Simulation summary

We ran vdW-DF-cx on trigonal CsK₂F₃ (P3̄m1, no. 164) and found that its K0 is 29 GPa.
When tetragonal CrPt₂Zn (P4/mmm, no. 123) is calculated with SevenNet-l3i5 (machine-learned potential) (remark: doubtful: it relaxed to a cell whose proportions differ from the given one's by over 8%), the K0 is 131 GPa.